Task: estimate the DFT (PBEsol) result for Sr2ScAsO6 in #148.
Answer: static dielectric constant κ 24

Task: estimate the r2SCAN+rVV10 result for K4Si3B3O12Cl in #218.
Answer: static dielectric constant κ 5